First-principles data

| Crystal | System | Theory | Remark | Electronic dielectric constant in the basal plane | out-of-plane optical dielectric constant (parallel to c) |
|---|---|---|---|---|---|
| wurtzite-type ZnO with cadmium substituted on 8.33% of the cation sites | film orientation (0001), -3% biaxial strain, Zn44Cd4O48 simulation cell, one quasi-random structure | DFT (PBEsol) | the same calculation in r2SCAN+rVV10 missed its lab check; the gap is narrow, which makes responses unsure | 5.75 | 5.87 |
| wurtzite GaN co-doped with Ca (16.7% of cation sites) and Si (16.7% of cation sites) | film orientation (0001), 0% biaxial strain, Ga32Ca8Si8N48 simulation cell, one quasi-random structure | DFT-LDA | the same calculation in r2SCAN+rVV10 missed its lab check | 5.68 | 5.78 |
| wurtzite-type ZnO with calcium substituted on 25% of the cation sites | film orientation (0001), +2% biaxial strain, Zn36Ca12O48 simulation cell, one quasi-random structure | DFT (r2SCAN) | the same calculation in r2SCAN+rVV10 missed its lab check | 3.94 | 3.91 |
| wurtzite-type Zn0.67Mg0.33O with strontium substituted on 16.7% of the cation sites | zero stress, one Zn24Mg16Sr8O48 special quasirandom structure (SQS) | DFT-LDA | the same calculation in r2SCAN+rVV10 missed its lab check | 3.91 | 3.96 |
| wurtzite ZnO co-doped with Na (25% of cation sites) and In (25% of cation sites) | zero stress, one Zn24Na12In12O48 special quasirandom structure (SQS) | r2SCAN+rVV10 | this method missed its lab check | 4.36 | 4.45 |
| wurtzite GaN with Be on 16.7% of the cation sites and Hf on 16.7% of the cation sites | stress-free, one quasi-random Ga32Be8Hf8N48 cell | DFT (PBEsol) | the same calculation in r2SCAN+rVV10 missed its lab check | 6.25 | 6.48 |
| wurtzite GaN co-doped with Mg (37.5% of cation sites) and Mo (12.5% of cation sites) | zero stress, one Ga24Mg18Mo6N48 special quasirandom structure (SQS) | hybrid DFT (HSE06) | the same calculation in r2SCAN+rVV10 missed its lab check | 5.66 | 6.02 |
| wurtzite ZnO co-doped with Li (8.33% of cation sites) and Y (8.33% of cation sites) | zero stress, one Zn40Li4Y4O48 special quasirandom structure (SQS) | DFT (r2SCAN) | the same calculation in r2SCAN+rVV10 missed its lab check | 4.09 | 4.12 |